Computed values

compound, system, functional, remark, bond dissociation energy at 0 K [eV]
gas-phase dissociation InMe(CF3) → In(CF3) + CH3, -, B2GP-PLYP-D3(BJ)//ωB97X-D3(BJ), not checked against measurements, 0.84
Mn(CO) + Br channel of gas-phase MnBr(CO) dissociation, -, B2GP-PLYP-D3(BJ)//ωB97X-D3(BJ), "not checked against measurements; spin-contaminated; a ligand is only loosely held, with no true bond", 3.14
cleavage of the W(CO)₅–PH₃ bond in gas-phase W(CO)₅(PH₃), -, PBE0-D3(BJ)//ωB97X-D3(BJ), not checked against measurements, 1.74
gas-phase dissociation BH2(tBu) → BH2 + tBu, -, r²SCAN-D4//ωB97X-D3(BJ), not checked against measurements, 3.69
the gas-phase dissociation Mo(PF3)2 → Mo(PF3) + PF3, -, B2GP-PLYP-D3(BJ)//ωB97X-D3(BJ), not checked against measurements; a ground state's spin is unsure, 1.83
cleavage of the ZrF₃–OH bond in gas-phase ZrF₃(OH), -, r²SCAN-D4//ωB97X-D3(BJ), not checked against measurements, 5.41
IrH₂Cl + Cl channel of gas-phase IrH₂Cl₂ dissociation, -, r²SCAN-D4//ωB97X-D3(BJ), not checked against measurements, 3.68
gas-phase dissociation Ge(vinyl)3 → Ge(vinyl)2 + C2H3, -, PBE0-D3(BJ)//ωB97X-D3(BJ), not checked against measurements, 2.36
cleavage of the Ir(CO)–PF₃ bond in gas-phase Ir(CO)(PF₃), -, PBE0-D3(BJ)//ωB97X-D3(BJ), not checked against measurements, 1.92
the gas-phase dissociation SnMe(OH)2 → Sn(OH)2 + CH3, -, B2GP-PLYP-D3(BJ)//ωB97X-D3(BJ), not checked against measurements, 0.68
Ta + Cl dissociation channel of the isolated TaCl molecule, -, B2GP-PLYP-D3(BJ)//ωB97X-D3(BJ), not checked against measurements; a ground state's spin is unsure; spin-contaminated; an atom's spin-orbit lowering may be too small, 4.26
gas-phase dissociation InH(NEtMe) → In(NEtMe) + H, -, B2GP-PLYP-D3(BJ)//ωB97X-D3(BJ), not checked against measurements, 0.91
the gas-phase dissociation GeH3Ph → GeH3 + Ph, -, r²SCAN-D4//ωB97X-D3(BJ), not checked against measurements, 3.43
the gas-phase dissociation SiMe3(iBu) → SiMe3 + iBu, -, r²SCAN-D4//ωB97X-D3(BJ), not checked against measurements, 3.43
cleavage of the SiCl₂–SiH₃O bond in gas-phase SiCl₂(OSiH₃), -, CCSD(T)//ωB97X-D3(BJ), not checked against measurements, 3.84
GeCl₂ + I channel of gas-phase GeCl₂I dissociation, -, CCSD(T)//ωB97X-D3(BJ), not checked against measurements, 0.71
gas-phase dissociation Hdmamp → CH3C(CH2)(CH3)OH + NMe2, parent molecule: 1-dimethylamino-2-methyl-2-propanol, PBE0-D3(BJ)//ωB97X-D3(BJ), not checked against measurements, 3.20
PH₂ + O channel of gas-phase P(O)H₂ dissociation, -, r²SCAN-D4//ωB97X-D3(BJ), not checked against measurements, 4.76
gas-phase dissociation TaF5(thf) → TaF5 + THF, thf: tetrahydrofuran, ωB97M-V//ωB97X-D3(BJ), not checked against measurements, 1.33
HCO + O channel of gas-phase O₂CH dissociation, parent molecule: the neutral radical of the formato ligand, ωB97M-V//ωB97X-D3(BJ), not checked against measurements, 4.27
the gas-phase dissociation SnCl3(NSi2H6) → SnCl2(NSi2H6) + Cl, -, B2GP-PLYP-D3(BJ)//ωB97X-D3(BJ), not checked against measurements, 3.59
the gas-phase dissociation Hf(SiMe3)Cl3 → HfCl3 + SiMe3, -, B2GP-PLYP-D3(BJ)//ωB97X-D3(BJ), not checked against measurements, 2.80
gas-phase dissociation MoEt → Mo + C2H5, -, ωB97M-V//ωB97X-D3(BJ), not checked against measurements, 1.82
the gas-phase dissociation AlMe2(OMe) → AlMe2 + OCH3, -, B2GP-PLYP-D3(BJ)//ωB97X-D3(BJ), not checked against measurements, 5.01
gas-phase dissociation Ge(OH)(hfac) → Ge(OH) + hfac, hfac: hexafluoroacetylacetonato, r²SCAN-D4//ωB97X-D3(BJ), not checked against measurements, 4.21
Zn(OH) → Zn + OH (gas phase), -, PBE0-D3(BJ)//ωB97X-D3(BJ), not checked against measurements, 1.77
the gas-phase dissociation BuPO3H2 → CH2CH2P(O)(OH)2 + C2H5, parent molecule: butylphosphonic acid, r²SCAN-D4//ωB97X-D3(BJ), not checked against measurements, 3.33
gas-phase dissociation MoCp2(OH) → MoCp(OH) + Cp, -, PBE0-D3(BJ)//ωB97X-D3(BJ), not checked against measurements, 3.10
gas-phase dissociation InMe2Br → InMeBr + CH3, -, CCSD(T)//ωB97X-D3(BJ), not checked against measurements, 2.65
gas-phase dissociation InMe(SH) → In(SH) + CH3, -, ωB97M-V//ωB97X-D3(BJ), not checked against measurements, 0.86
MnCl + Cl channel of gas-phase MnCl₂ dissociation, -, ωB97M-V//ωB97X-D3(BJ), not checked against measurements, 4.61
gas-phase dissociation SbH2Ph → SbHPh + H, -, r²SCAN-D4//ωB97X-D3(BJ), not checked against measurements, 2.62